DFT results

We ran harmonic transition-state theory on rev-vdW-DF2 on cyclo[CCCH<sub>2</sub>CH<sub>2</sub>CH(O)CCH<sub>2</sub>CH]_ad + O_ad → cyclo[CCCH<sub>2</sub>CH<sub>2</sub>CH(O)CCHCH]_ad + OH_ad on the (100) surface of Ir (remark: this method missed its lab check on barriers) and found that its log10 of the forward rate constant in s⁻¹ (200 °C, per site at unit coverages) is 3.0, its log10 of the forward rate constant in s⁻¹ (300 °C, per site at unit coverages) is 4.7, its log10 of the forward rate constant in s⁻¹ (400 °C, per site at unit coverages) is 6.0 and its log10 of the backward rate constant in s⁻¹ (300 °C, per site at unit coverages) is 2.8.

We ran harmonic transition-state theory on optB88-vdW//rev-vdW-DF2 on the reaction Ru(Me-amd)2(CO)2* → Ru(CH3NC(CH3)NCH2)(Me-amd)(CO)2* + H* on Ru(10-15) precovered with 5.9 CO per nm² (1.69 nm² cell, Me-amd: N,N'-dimethylacetamidinate) (remark: the same calculation in rev-vdW-DF2 missed its lab check on clean surfaces' barriers; may be too fast, as any rise to the separated fragments isn't counted) and found that its log10 of the forward rate constant in s⁻¹ (200 °C) is 5.8, its log10 of the forward rate constant in s⁻¹ (300 °C) is 7.2 and its log10 of the forward rate constant in s⁻¹ (400 °C) is 8.2.

When the reaction Al(C2H5)3* → Al(C2H5)2* + C2H5* on Al/Ni-terminated NiAl(110) precovered with 2.4 dmap per nm² (1.64 nm² cell, dmap: 1-dimethylamino-2-propoxide) is calculated with harmonic transition-state theory on r²SCAN+rVV10//rev-vdW-DF2 (remark: the same calculation in rev-vdW-DF2 missed its lab check on clean surfaces' barriers; it may split as it lands; the layer has a lower arrangement that the search missed; the saddle has no imaginary mode on a rigid slab; may be too fast, as any rise to the separated fragments isn't counted), the log10 of the forward rate constant in s⁻¹ (200 °C) is 2.8, the log10 of the forward rate constant in s⁻¹ (300 °C) is 3.8 and the log10 of the forward rate constant in s⁻¹ (400 °C) is 4.6.

We ran harmonic transition-state theory on r²SCAN+rVV10//rev-vdW-DF2 on the reaction MoCp2Cl2* → Mo(cyclo[CCHCHCHCH])CpCl2* + H* on Mo(110) precovered with 9.1 NH per nm² (surface cell area 1.75 nm²) (remark: the same calculation in rev-vdW-DF2 missed its lab check on clean surfaces' barriers; the layer rearranges into a higher form than its reference, and a lower one may exist; an adsorbed state may be short-lived; the layer has a lower arrangement that the search missed; the barrier may be too low, as DFT didn't follow the whole path; may be too fast, as any rise to the separated fragments isn't counted) and found that its log10 of the forward rate constant in s⁻¹ (200 °C) is 10.3, its log10 of the forward rate constant in s⁻¹ (300 °C) is 10.6 and its log10 of the forward rate constant in s⁻¹ (400 °C) is 10.7.

When adsorbed HCHO → adsorbed HCO + adsorbed H on Rh(111) bearing 2.5 Me-amd ligands per nm² (1.57 nm² cell, Me-amd: N,N'-dimethylacetamidinate) is calculated with harmonic transition-state theory on optB88-vdW//rev-vdW-DF2 (remark: the same calculation in rev-vdW-DF2 missed its lab check on clean surfaces' barriers), the log10 of the forward rate constant in s⁻¹ (200 °C) is 12.3, the log10 of the forward rate constant in s⁻¹ (300 °C) is 12.5, the log10 of the forward rate constant in s⁻¹ (400 °C) is 12.6 and the log10 of the backward rate constant in s⁻¹ (300 °C, per site at unit coverages) is 7.1.

When the reaction Al(CH3CH(CH2)CH3)2(Me-amd)* → Al(CH3CH(CH2)CH3)2* + Me-amd* on Al/Cu-terminated θ-CuAl2(101) (Me-amd: N,N'-dimethylacetamidinate) is calculated with harmonic transition-state theory on RPBE//rev-vdW-DF2 (remark: the reactant is unbound in this method, so this means little), the log10 of the forward rate constant in s⁻¹ (200 °C) is 10.9, the log10 of the forward rate constant in s⁻¹ (300 °C) is 11.4 and the log10 of the forward rate constant in s⁻¹ (400 °C) is 11.8.

When the MoSi<sub>2</sub>(110) surface step MoOBr(a) → MoO(a) + Br(a) (tetragonal phase, Mo/Si-terminated) is calculated with harmonic transition-state theory on rev-vdW-DF2 (remark: this method missed its lab check on barriers), the log10 of the forward rate constant in s⁻¹ (200 °C) is -6.0, the log10 of the forward rate constant in s⁻¹ (300 °C) is -2.8, the log10 of the forward rate constant in s⁻¹ (400 °C) is -0.5 and the log10 of the backward rate constant in s⁻¹ (300 °C, per site at unit coverages) is 7.6.